Calculated properties

Crystal, Method, Remark, Result
film of TiN(001) on AlF₃(11−20), r2SCAN+rVV10, this method failed a lab check: a work of adhesion's change between two substrates, interface separation energy 0.520 J m-2; interfacial work of adhesion (bounded above by 2γ of the metal) 0.523 J m-2; wetting angle 135 °
film of Ir(111) on CaF₂(110), r2SCAN+rVV10, this method failed a lab check: a work of adhesion's change between two substrates, interface separation energy 0.550 J m-2; interfacial work of adhesion (bounded above by 2γ of the metal) 0.549 J m-2; wetting angle 144 °
"F-43m BeS(110) on Fm-3m TbN(100), fit 2", r2SCAN+rVV10, -, work of separation per unit area 0.729 J m-2; shortest interfacial contact distance 1.61 Å; dipole potential step across the interface 2.03 eV
orthorhombic RuSb₂(110) covered by orthorhombic CaTiO₃(001), r2SCAN+rVV10, -, work of separation per unit area 0.547 J m-2; shortest interfacial contact distance 2.12 Å; dipole potential step across the interface -0.922 eV
cubic CdS(100) covered by orthorhombic MoO₃(100), r2SCAN+rVV10, -, work of separation per unit area 0.285 J m-2; shortest interfacial contact distance 2.49 Å; dipole potential step across the interface 1.36 eV
"P4/nmm BiOCl(001) on P-3m1 Sm2O2S(0001), fit 2", r2SCAN+rVV10, -, work of separation per unit area 0.303 J m-2; shortest interfacial contact distance 2.95 Å; dipole potential step across the interface -0.102 eV
"tetragonal HfO₂(100) covered by hexagonal Ti(0001), lattice match 4", r2SCAN+rVV10, this method failed a lab check: work of separation, work of separation per unit area 2.54 J m-2
tetragonal GeO₂(100) covered by fcc Al(100), r2SCAN+rVV10, this method failed a lab check: work of separation, work of separation per unit area 3.13 J m-2
tetragonal ZnGa₂Te₄(100) covered by fcc Au(100), r2SCAN+rVV10, this method failed a lab check: work of separation, work of separation per unit area 1.09 J m-2
"Imma Zn2SnO4(101) [spinel (111)] on F-43m SiC(111)B, fit 3", r2SCAN+rVV10, -, work of separation per unit area 2.86 J m-2; shortest interfacial contact distance 1.68 Å; dipole potential step across the interface -1.99 eV
F-43m ZnS(110) on P-4m2 Ga2AsP(100) [zincblende (110)], r2SCAN+rVV10, -, work of separation per unit area 1.62 J m-2; shortest interfacial contact distance 2.34 Å; dipole potential step across the interface -0.00464 eV
orthorhombic NaAlF₄(010) covered by rock-salt HoAs(100), r2SCAN+rVV10, this method failed a lab check: work of separation, work of separation per unit area 0.295 J m-2
tetragonal ZnGeAs₂(100) covered by tetragonal HfSiS(001), r2SCAN+rVV10, this method failed a lab check: work of separation, work of separation per unit area 0.256 J m-2
"cubic Ir(110) covered by cubic Ca(110), lattice match 2", r2SCAN+rVV10, -, work of separation per unit area 3.67 J m-2; shortest interfacial contact distance 2.88 Å; work function difference (Ca minus Ir) -2.14 eV
P63/mmc Mg(0001) on Pm-3m YMg(110), r2SCAN+rVV10, -, work of separation per unit area 1.64 J m-2; shortest interfacial contact distance 2.93 Å; work function difference (Mg minus YMg) 0.0928 eV
P63/mmc BN(0001) on C2/m SrBi2O4(100), r2SCAN+rVV10, -, work of separation per unit area 0.298 J m-2; shortest interfacial contact distance 3.34 Å; dipole potential step across the interface -0.0351 eV
Fm-3m NaF(100) on Immm CsS(011), r2SCAN+rVV10, -, work of separation per unit area 0.226 J m-2; shortest interfacial contact distance 3.05 Å; dipole potential step across the interface 0.304 eV
rock-salt LiF(100) covered by hexagonal Co(10-10), r2SCAN+rVV10, this method failed a lab check: work of separation, work of separation per unit area 0.412 J m-2
rhombohedral Ga₂O₃(01-12) covered by β-Ta₂N(10-10), r2SCAN+rVV10, this method failed a lab check: work of separation, work of separation per unit area 3.06 J m-2
antifluorite Li₂O(111) covered by tetragonal Pt₃Ge(101), r2SCAN+rVV10, this method failed a lab check: work of separation, work of separation per unit area 1.03 J m-2
"Cmcm BaPd(010) on Cmc21 MoP2(010), fit 3", r2SCAN+rVV10, -, work of separation per unit area 1.21 J m-2; shortest interfacial contact distance 3.07 Å; work function difference (BaPd minus MoP₂) -2.81 eV
P42/mnm FeF2(110) on P42/mnm MnF2(110), r2SCAN+rVV10, -, work of separation per unit area 1.47 J m-2; shortest interfacial contact distance 1.98 Å; dipole potential step across the interface -0.415 eV
enargite Cu₃AsS₄(010) covered by hexagonal MgTe(10-10), r2SCAN+rVV10, -, work of separation per unit area 0.443 J m-2; shortest interfacial contact distance 2.44 Å; dipole potential step across the interface -0.0107 eV
hexagonal BN(0001) covered by β′-TaRu(110), r2SCAN+rVV10, this method failed a lab check: work of separation, work of separation per unit area 0.708 J m-2
"cubic CaS(100) covered by tetragonal YSi₂(001), lattice match 2", r2SCAN+rVV10, this method failed a lab check: work of separation, work of separation per unit area 0.525 J m-2
trirutile ZnSb₂O₆(100) covered by hexagonal AuSn(10-11), r2SCAN+rVV10, this method failed a lab check: work of separation, work of separation per unit area 1.37 J m-2
"Fm-3m Au(110) on Im-3m Cr(110), fit 2", r2SCAN+rVV10, -, work of separation per unit area 3.64 J m-2; shortest interfacial contact distance 2.64 Å; work function difference (Au minus Cr) 0.201 eV
"monoclinic V₂O₅(001) covered by hexagonal GaN(10-10), lattice match 2", r2SCAN+rVV10, -, work of separation per unit area 0.475 J m-2; shortest interfacial contact distance 1.93 Å; dipole potential step across the interface -1.52 eV
"Fm-3m NaCl(100) on F-43m GaP(110), fit 2", r2SCAN+rVV10, -, work of separation per unit area 0.197 J m-2; shortest interfacial contact distance 2.59 Å; dipole potential step across the interface -1.21 eV
tetragonal Si₃Ge(112) [diamond structure (110)] covered by cubic Si(110), r2SCAN+rVV10, -, work of separation per unit area 3.55 J m-2; shortest interfacial contact distance 2.35 Å; dipole potential step across the interface 0.0610 eV
perovskite KMgH₃(110) covered by hexagonal WS₂(0001), r2SCAN+rVV10, -, work of separation per unit area 0.241 J m-2; shortest interfacial contact distance 2.78 Å; dipole potential step across the interface -0.00607 eV
"cubic CuI(111)B covered by hexagonal Ti(0001), lattice match 3", r2SCAN+rVV10, this method failed a lab check: work of separation, work of separation per unit area 2.45 J m-2